| Formula | Case | Method | Remark | Result |
|---|---|---|---|---|
| non-crystalline HfO2 with an areal fluorine density of 6.7 atoms nm⁻² | reaction MoO2Cl2 → MoO2Cl* + Cl* (with one of the surface's O pulled off it and onto the Mo in the product's settled form), supercell area of 1.19 nm² | ωB97M-V//r²SCAN+rVV10 | not checked against measurements; one patch of a glass that a learned potential made; the slab has a lower form | energy of the adsorbed products relative to the separated reactants, with surface annealing -2.03 eV |
| bare Ru(10-10) surface | reaction MoCl5 → MoCl4* + Cl* at a full inhibitor layer of aniline (bound by aniline → C6H6N* + ½ H2; 3.3 per nm²), less one molecule per cell,, supercell area of 0.92 nm² | r²SCAN+rVV10 | not checked against measurements; its electronic state is in doubt; r2SCAN+rVV10's magnetism here may be an artefact; the inhibitors move aside, over an unknown barrier | energy of the adsorbed products relative to the separated reactants -3.12 eV |